With HSE06 hybrid DFT, we obtain for tetragonal Ta-Nb-Mo compound TaNb2Mo5 (space group I4/mmm) a density of electronic states g(E) within roughly 0.4 eV on either side of the Fermi level of 0.472 states/eV per atom.

With DFT (PBEsol), we obtain for the (11-20) surface of CsBr (space group P63/mmc) (12.4 Å film) an ionisation energy of 5.07 eV. Experimentally, CsBr (Pm-3m) has an ionisation energy of 7.29 eV (photoelectric threshold).

Calculations on hexagonal Zr-Cu-Ga compound ZrCuGa (space group P-6m2) with MACE-MPA-0 (machine-learned potential) (remark: without LO-TO splitting) yield a highest phonon wavenumber at q = 0 (without LO–TO splitting) of 218 cm-1.

Calculations on a neutral native Se interstitial (Se_i) in monoclinic hafnium selenide Hf2Se3 (space group P2_1/m) (supercell size: 30 atoms, chemical potential limit: Se-rich) with DFT (PBEsol) (remark: doubtful: it relaxed to a cell whose proportions differ from the given one's by over 8%) yield an E_f of 1.57 eV.

With mBEEF, we obtain for La substituting for Ca in CaAu2Al (space group P63/mmc) (1 in 8) a density of electronic states g(E) within roughly 0.4 eV on either side of the Fermi level of 0.404 states/eV per atom.

With DFT (PBEsol), we obtain for Hg incorporated on the Zn sublattice (HgZn) (next to 2 Au, 6 Mg and 2 Zn) in monoclinic Mg-Au-Zn compound Mg3Au2Zn4 (space group C2/m) (1 out of 16) a density of electronic states g(E) within roughly 0.4 eV on either side of the Fermi level of 0.301 states/eV per atom.

Calculations on N incorporated on the C sublattice (NC) (next to 1 Si and 3 Ti) in trigonal TiWSi3C5 (space group P3m1) (1 out of 20) with r2SCAN meta-GGA (remark: doubtful: the cells may differ in a second way, such as a distortion that only some of them made, so their differences needn't come from the stated change) yield a density of electronic states g(E) within roughly 0.4 eV on either side of the Fermi level of 0.281 states/eV per atom.

Calculations on a thin film exposing the (110) face of titanium rhodium arsenide TiRhAs (approximately 8 Å thick, indexed in the ordered unit cell, with Sb on the outermost As sites) with HSE03 yield an ionisation energy of 4.33 eV.

With HSE12, we obtain for orthorhombic Zr-Ti-Zn compound Zr5TiZn6 (space group Cmmm) a computed bandgap of 0.00 eV.

Calculations on W incorporated on the Hf sublattice (WHf) in rhombohedral hafnium titanium carbide HfTi4C5 (space group R-3m) (1 out of 4) with HSE06 hybrid DFT yield a density of electronic states g(E) within roughly 0.4 eV on either side of the Fermi level of 0.128 states/eV per atom.

With HSE06 hybrid DFT, we obtain for monoclinic FeSeS (space group P2_1/c) a ΔHf of -0.32 eV/atom.

With r2SCAN meta-GGA, we obtain for tetragonal Ti-Ta-Ni-Au compound TiTaNiAu (space group P4mm) an atomic volume of 15.4 Å³ per atom.

Calculations on a thin film exposing the (10-10) face of scandium cobalt germanide ScCoGe (~11 Å thick, indexed on the ordered crystal's axes) with HSE06 hybrid DFT yield a density of electronic states g(E) within roughly 0.2 eV on either side of the Fermi level of 0.450 states/eV per atom.

With rev-vdW-DF2, we obtain for triclinic MgNa2H4S2O8 (space group P-1) a computed largest energy gap near the Fermi level of 4.978 eV and a computed HOMO-LUMO gap of 4.978 eV.

With HSE12s, we obtain for orthorhombic Zr-Zn-Al compound Zr2ZnAl (010) (space group Amm2) (film thickness 8.4 Å) a WF of 3.30 eV.

With r²SCAN+D3(BJ), we obtain for In4GaAs2Sb3 (space group I-4m2) a computed bandgap of 0.00 eV.

With AM05, we obtain for Hf incorporated on the Zr sublattice (HfZr) (10-fold site) in orthorhombic zirconium copper silicide Zr2CuSi4 (space group Cmcm) (25% Hf substitution) a density of electronic states g(E) within roughly 0.4 eV on either side of the Fermi level of 0.274 states/eV per atom.

With HSE06+D3, we obtain for a sheet of Hf2ZrTiSe8 (space group P2/m) (1 layer) a computed minimum direct band gap of 0.874 eV.

With HSE06 hybrid DFT, we obtain for the (100) surface of HfMoGe (space group Pnma) (10.4 Å film) a computed bandgap of 0.00 eV.

With mTASK, we obtain for tetragonal silver tantalate (100) (film thickness 5.5 Å) a computed minimum direct band gap of 4.158 eV.

With PET-MAD-S 1.6 (machine-learned potential), we obtain for the (11-20) surface of Hf2GaN (space group R3m) (6.3 Å film) a specific surface energy of 2.01 J/m².

Calculations on Si substituting for C (site 2 of 4) in Hf5Ti2C7 (space group C2/m) (1 in 21) with HSE12s yield a density of electronic states g(E) within roughly 0.4 eV on either side of the Fermi level of 0.122 states/eV per atom.

With DFT (PBEsol), we obtain for As incorporated on the Bi sublattice (AsBi) in rhombohedral Mg-Rh-Bi compound Mg3Rh3Bi (space group R-3m) (1 out of 4) a density of electronic states g(E) within roughly 0.4 eV on either side of the Fermi level of 0.425 states/eV per atom.

Calculations on a neutral Zr-on-Te antisite defect (ZrTe) in a sheet of ZrTe (zirconium monotelluride) (supercell size: 36 atoms, chemical potential limit: Zr-rich) with HSE06 hybrid DFT (remark: doubtful: it includes the strain energy of another functional's geometry) yield an E_f of 1.70 eV.